an isolated pair of neutral Ca and Ti atoms, lowest electronic state found, head-on collision, by centre-of-mass energy by scalar-relativistic r²SCAN (remark: not checked against measurements; r2SCAN's free Ti atom has a configuration that isn't the lowest in CCSD(T)) => distance of closest approach (at 1 eV) 1.962 Å, distance of closest approach (at 3 eV) 1.757 Å, distance of closest approach (at 10 eV) 1.493 Å, distance of closest approach (at 30 eV) 1.235 Å, distance of closest approach (at 100 eV) 0.942 Å, distance of closest approach (at 300 eV) 0.711 Å
m-hafnia, cadmium-for-hafnium substitution, M_tot = 0 μ_B at q = 0, M_tot = 1 μ_B at q = -1 by HISS (remark: a lower electronic state was found; one charge is never the lowest (negative U); one vibration describes it poorly; from an extrapolated curve; such barriers missed their lab check, and real ones can be far lower) => classical capture barrier from the configuration-coordinate curves (electron capture at charge 0) 0.00 eV, Marcus capture barrier (electron capture at charge 0) 0.02 eV
gas-phase dissociative electron attachment e⁻ + NHtBu → tBu + NH⁻, parent molecule: tert-butylaminyl radical by ωB97M-V//ωB97X-D3(BJ) (remark: not checked against measurements) => thermochemical threshold energy at 0 K 2.99 eV
cubic yttria [Ia3̄, no. 206], boron–vacancy complex (B_{Y}–V_{Y}), in the energetically most favorable arrangement on its migration route by HSE06 (remark: a rival form or path lies close; not checked against measurements) => lowest principal value of the elastic dipole (positive if it expands the crystal) (charge -3, Fermi level at the valence band top) -2.3 eV, middle principal value of the elastic dipole (positive if it expands the crystal) (charge -3, Fermi level at the valence band top) 4.2 eV, highest principal value of the elastic dipole (positive if it expands the crystal) (charge -3, Fermi level at the valence band top) 23.1 eV
amorphous InGaZnO4 (cooled at 270 K/ps), Ga atom (bonded to 4 O; 3.72 Å from the defect) at an O vacancy (charge +2; the missing O was bonded to 2 In and 2 Zn; nearest metals In at 2.4 Å, Zn at 2.4 Å, In at 2.4 Å, Zn at 2.5 Å and Zn at 3.2 Å) by HSE06 on r²SCAN geometries (remark: such values missed their lab check; a learned potential made the glass) => quadrupole coupling C_Q of ⁷¹Ga 19.2 MHz
La,Mo-codoped polar orthorhombic ZrO₂ (Pca2₁) with 6.25% La and 3.12% Mo on the cation sites, cell and ions relaxed to zero stress, single Zr₂₉La₂MoO₆₄ SQS cell, single-domain state, 1 along the long axis, 3 along P measured from the fluorite phase by LDA (remark: not checked against measurements) => piezoelectric constant e33 -2.10 C/m², piezoelectric constant e31 -1.63 C/m², piezoelectric constant e32 -1.78 C/m², piezoelectric constant e15 -0.19 C/m², piezoelectric constant e24 0.83 C/m²
wurtzite ZnO doped with 8.33% Ca on the cation sites, (0001) film, εxx = εyy = +2%, single SQS cell (Zn₄₄Ca₄O₄₈) by PBEsol (remark: not checked against measurements) => static permittivity perpendicular to c (at fixed strain) 10.02, static permittivity along c (at fixed strain) 11.50
β-Ga2O3 [C2/m], Mg on Ga's site, charge 0, spin 1/2, on the Ga site with 6 O at a mean 2.00 Å, about C1 symmetry, nucleus: Ga with 4 O at 1.81 to 1.92 Å, 1.92 Å from the atom with the most spin by r²SCAN on HSE06 geometries => quadrupole coupling eQVzz/h of ⁶⁹Ga 29.4 MHz, net spin on the atom (in its Voronoi cell) -0.006 electrons